DFT results

Calculations on GaAs:Hf (F-43m, [Hf] = 1.4×10²¹ cm⁻³, 6.25% of the Ga sublattice) (periodic charge-neutral doping, pristine r2SCAN lattice constants, SOC not included) with LAK on r2SCAN geometries (remark: not checked against measurements) yield a mean energy of the majority-spin Hf d level in the conduction band relative to the VBM of 2.50 eV, a majority-spin conduction-band Hf d level, bottom relative to E$_{VBM}$ of 2.20 eV, a top of the majority-spin Hf d level in the conduction band above the valence band edge of 2.76 eV, a majority-channel occupation of the conduction-band Hf d level of 0.0 % and a hafnium share of the majority-spin Hf d band in the conduction band of 36 %.